Simulation summary

crystal	case	functional	remark	distance from the Cr atom to its nearest neighbour, S (charge +3) [Å]	displacement of the Cr atom from the lattice site (charge +3) [Å]
stibnite (antimony(III) sulfide)	chromium on the antimony site, 4c site, 5-fold coordinated by sulfur, average site–S distance 2.70 Å	r²SCAN+rVV10	this charge state isn't settled	2.04	0.82